Computed values

According to PBE, Pb6HgZnTe8 [P2/m, No. 10] has a CBM effective mass of 0.14 m_e.
At the MACE-MPA-0 (machine-learned potential) level, ordered Mg0.5Hg0.5S [R3m, No. 160] shows a bulk elastic modulus of 53 GPa.
At the MACE-MPA-0 (machine-learned potential) level, La3Al [Pm-3m, No. 221] shows a volume per atom of 30.9 Å³ per atom.
At the r2SCAN level, ordered Hf0.25Zr0.75 [P-6m2, No. 187] shows a volume per atom of 23.2 Å³ per atom.